First-principles data

## AlRu [No. 221], vacancy-mediated Re diffusion, begun from Re on an Ru site and an Ru vacancy, lowest pair configuration with Re relocated to an Al site
r2SCAN meta-GGA results
Bader charge of Re (at the transition state): -1.53 e
magnetic moment of Re (at the transition state): 0 μB
relaxation volume (at the transition state): 4.5 Å³
shortest Re-Al distance (at the transition state): 2.56 Å
shortest Re-Ru distance (at the transition state): 2.60 Å